At the r2SCAN+rVV10 level, single Zn atom on unsupported 1H-phase WSe₂ monolayer with one substitutional O at an upper-face Se site (relaxed adsorption configuration, approached from below) shows an atoms-in-molecules (AIM) charge on Zn of 0.05 e, a Hirshfeld-partitioned spin magnetization on Zn of 0.00 μB, a spin moment of the whole cell (N↑ − N↓) of 0.0 μB and a nearest-neighbor Zn–Se distance of 3.44 Å. At the LAK on r2SCAN geometries level, an O atom (bonded to 3 In and 1 Zn; 3.58 Å from the defect) at interstitial H (charge +1; as a hydroxyl; nearest metals In at 2.5 Å, In at 2.6 Å, In at 2.6 Å, In at 2.7 Å and Ga at 2.8 Å) in In-Ga-Zn oxide (amorphous, 4:1:1 metal atomic ratio) (remark: such values missed their lab check; a learned potential made the glass) shows a ¹⁷O quadrupolar coupling constant C_Q of -1.79 MHz. According to HSE06 on r2SCAN geometries, GaAlAs2 (P-4m2) with Se on 6.25% of the As sites (1.4×10²¹ cm⁻³) (ordered alloy, periodic array of neutral dopants, at the undoped r2SCAN lattice, no spin-orbit coupling) (remark: not checked against measurements) has a VBM shift upon doping, with host-core alignment of -0.120 eV, an unfolded weight at the valence band edge Ev of 97 %, a Se character at the top of the valence band of 2.8 %, a ΔEC on doping (host-core aligned) of -0.117 eV, a CBM spectral weight of 98 % and a selenium character of the conduction band edge of 2.9 %. At the r2SCAN-D4//rev-vdW-DF2 level, solid Ti2(thd)2(OiPr)6 (molecular crystal, space group P-1, 1 formula unit per primitive cell, hypothetical packing copied from the Hf analogue, an ordered model of a disordered crystal) (remark: the same calculation in rev-vdW-DF2 missed its lab check on differences between like compounds; melting and decomposition are ignored; this method overstates metal-organics' vapor pressures, on average over tenfold; a very soft mode may overstate the entropy and pressure) shows a log10 of the 25 °C saturation vapor pressure in Pa of -4.4, a log10 of the 125 °C saturation vapor pressure in Pa of 2.1, a log10 of the 175 °C saturation vapor pressure in Pa of 4.2, a log10 of the 225 °C saturation vapor pressure in Pa of 5.9 and a T_subl at p_sat = 1 Torr of 399 K.